DFT results

At the r2SCAN meta-GGA level, CuAu-type NbIr shows a ρλ figure of merit along the worst transport axis of 6.23 ×10⁻¹⁶ Ω m².